Simulation summary

Q: What does r²SCAN give for Pd4Au3Ag2In3 [P-3m1, trigonal] (at 6 GPa)?
A: The D(E) averaged from about 0.4 eV below to about 0.4 eV above E_F is 0.309 states/eV per atom.

Task: estimate the GGA-PBEsol result for CoAl5 [R-3c, rhombohedral].
Answer: D(E) averaged from about 0.4 eV below to about 0.4 eV above E_F 0.563 states/eV per atom

Q: What does GFN1-xTB (tight binding) give for Nb2WMoS8 [Pmm2, orthorhombic] (+3% uniaxial strain along [100]) (remark: doubtful: this method may have relaxed the cell to another structure than the given one)?
A: The D(E) averaged from about 0.4 eV below to about 0.4 eV above E_F is 0.580 states/eV per atom, the E_strain is 5.639 meV per atom and the uniaxial stress (tension positive) is 3.298 GPa.

Task: estimate the PBE+D3(BJ) result for VReS4 [P-3m1, trigonal] (+1% biaxial strain in the (0001) plane).
Answer: D(E) averaged from about 0.4 eV below to about 0.4 eV above E_F 0.684 states/eV per atom, near-E_F spin polarization -7.61 %, max. atomic spin moment m_s 0.582 Bohr magnetons, E_strain 1.574 meV per atom and ⟨σ_∥⟩ (tension positive) 1.556 GPa

Q: What does GGA-PBEsol give for Sb5GaN4As2 [P31m, trigonal] (on the lattice of In5GaN4As2)?
A: The D(E) averaged from about 0.4 eV below to about 0.4 eV above E_F is 0.484 states/eV per atom.

Task: estimate the rev-vdW-DF2 result for PdSbI [Pca2_1, orthorhombic] (-3% biaxial strain in the (001) plane).
Answer: D(E) averaged from about 0.4 eV below to about 0.4 eV above E_F 0.538 states/eV per atom, E_strain 10.61 meV per atom and ⟨σ_∥⟩ (tension positive) -2.254 GPa

Task: estimate the GGA-PBEsol result for delta-MoN [P63mc] (+1.5% biaxial strain in the (0001) plane).
Answer: D(E) averaged from about 0.4 eV below to about 0.4 eV above E_F 0.389 states/eV per atom, E_strain 7.970 meV per atom and ⟨σ_∥⟩ (tension positive) 9.141 GPa

Q: What does PBE+D3(BJ) give for Hf2SSe2Te [P3m1, trigonal] (P3m1 order with 40% unlike pairs)?
A: The D(E) averaged from about 0.4 eV below to about 0.4 eV above E_F is 0.194 states/eV per atom and the energy relative to the P3m1 ordering with 20% unlike pairs is 0.077 meV per atom.

Q: What does rev-vdW-DF2 give for Pd2Se3S [P2_1, monoclinic] (+1.5% biaxial strain in the (001) plane)?
A: The D(E) averaged from about 0.4 eV below to about 0.4 eV above E_F is 0.356 states/eV per atom and the ⟨σ_∥⟩ (tension positive) is 1.302 GPa.

Task: estimate the GGA-PBEsol result for Ba2Sc2MnO6 [I4/mmm, tetragonal] (remark: doubtful).
Answer: D(E) averaged from about 0.4 eV below to about 0.4 eV above E_F 0.217 states/eV per atom and near-E_F spin polarization -47.90 %

Q: What does GGA-PBEsol give for HfVTi2O8 [Cmm2, orthorhombic] (-1% biaxial strain in the (100) plane) (remark: doubtful: the average over energy may be far from the value at the Fermi level itself, and can even change the other way)?
A: The D(E) averaged from about 0.4 eV below to about 0.4 eV above E_F is 0.283 states/eV per atom.

Q: What does GGA-PBEsol give for W3NbSi8 [P2/m, monoclinic]?
A: The D(E) averaged from about 0.4 eV below to about 0.4 eV above E_F is 0.228 states/eV per atom.

Q: What does GFN1-xTB (tight binding) give for HfZr2TiSe8 [P2/m, monoclinic]?
A: The D(E) averaged from about 0.4 eV below to about 0.4 eV above E_F is 0.768 states/eV per atom.

Task: estimate the rev-vdW-DF2 result for Re3MoTe8 [P-6m2, hexagonal].
Answer: D(E) averaged from about 0.4 eV below to about 0.4 eV above E_F 0.689 states/eV per atom

Task: estimate the GGA-PBEsol result for Hf8C5 [R-3m, rhombohedral] (+2% biaxial strain in the (0001) plane).
Answer: D(E) averaged from about 0.4 eV below to about 0.4 eV above E_F 0.405 states/eV per atom, E_strain 14.21 meV per atom and ⟨σ_∥⟩ (tension positive) 7.688 GPa

Q: What does r²SCAN give for ZrPt3Se8 [P2/m]?
A: The D(E) averaged from about 0.4 eV below to about 0.4 eV above E_F is 0.201 states/eV per atom.

Task: estimate the GFN1-xTB (tight binding) result for TiMo2SnSe8 [C2/m, monoclinic] (-3% uniaxial strain along [001], other dimensions held) (remark: doubtful: it relaxed to a cell whose proportions differ from the given one's by over 8%).
Answer: D(E) averaged from about 0.4 eV below to about 0.4 eV above E_F 0.833 states/eV per atom, E_strain 3.207 meV per atom and uniaxial stress (tension positive) -1.785 GPa

Q: What does GGA-PBEsol give for Co9S8 [Fm-3m, cubic] (+0.75% biaxial strain in the (110) plane)?
A: The D(E) averaged from about 0.4 eV below to about 0.4 eV above E_F is 0.407 states/eV per atom, the E_strain is 1.099 meV per atom and the ⟨σ_∥⟩ (tension positive) is 1.909 GPa.

Task: estimate the GGA-PBE result for Hf2Al3C4 [P6_3/mmc, hexagonal].
Answer: D(E) averaged from about 0.4 eV below to about 0.4 eV above E_F 0.100 states/eV per atom

Q: What does rev-vdW-DF2 give for GaB5N3P3 [P3m1, trigonal] (remark: doubtful: the k-mesh, or the interpolation on it, may be too coarse)?
A: The D(E) averaged from about 0.4 eV below to about 0.4 eV above E_F is 0.101 states/eV per atom.

Q: What does DFT-LDA give for NbTiAlC [P3m1, trigonal]?
A: The D(E) averaged from about 0.4 eV below to about 0.4 eV above E_F is 0.365 states/eV per atom.

Task: estimate the GGA-PBEsol result for Ce2Ru3Pt3B4 [P6/mmm, hexagonal] (+1.5% uniaxial strain along [0001], other dimensions held) (remark: doubtful).
Answer: D(E) averaged from about 0.4 eV below to about 0.4 eV above E_F 1.030 states/eV per atom, near-E_F spin polarization 15.96 % and max. atomic spin moment m_s 0.258 Bohr magnetons

Task: estimate the revTPSS result for Ta2NbCo9 [P-3m1] (at 2.5 GPa).
Answer: D(E) averaged from about 0.4 eV below to about 0.4 eV above E_F 0.918 states/eV per atom

Task: estimate the PBE+D3(BJ) result for InVSe4 [Pmn2_1, orthorhombic] (+0.8% biaxial strain in the (001) plane) (remark: doubtful: the average over energy may be far from the value at the Fermi level itself, and can even change the other way).
Answer: D(E) averaged from about 0.4 eV below to about 0.4 eV above E_F 0.576 states/eV per atom